With MACE-MPA-0 (machine-learned potential), we obtain for the Sn_Ga defect in lithium gallium telluride in R3m, No. 160 (1 out of 7) a substitutional energy of 0.43 eV.
Calculations on the Te_S defect (site 1 of 4) in 8H-zinc sulfide (1 out of 24) with DFT-LDA (remark: doubtful: it includes the strain energy of another functional's geometry) yield a substitutional energy of 1.52 eV.
Calculations on the N_O defect in scheelite-type hafnium germanate (1 out of 16) with SevenNet-l3i5 (machine-learned potential) yield a substitutional energy of 4.79 eV.
With PET-OMat-S (machine-learned potential), we obtain for the I_S defect in MoTaS₂Se₂ in P6̄m2, No. 187 (1 out of 8) (remark: doubtful: it includes the strain energy of another functional's geometry) a substitutional energy of 0.62 eV.
Calculations on the P_S defect (site 1 of 4) in Cd₃Zn₃S₄Se₂ in P3m1, No. 156 (1 out of 12) with PET-OMat-S (machine-learned potential) yield a substitutional energy of 1.99 eV.
With r²SCAN+rVV10, we obtain for the Bi_W defect in TiW₂CN₂ in P6̄m2, No. 187 (1 out of 8) a substitutional energy of 8.22 eV.
Calculations on Ti substituting for Sc in ScZnAlO4 in R3m (1 in 4) with DFT-LDA (remark: doubtful) yield a substitutional energy of 2.23 eV.
With DFT (PBEsol), we obtain for the Sn_Si defect in orthorhombic TiNiSi in Pnma, No. 62 (1 out of 8) a substitutional energy of 1.97 eV.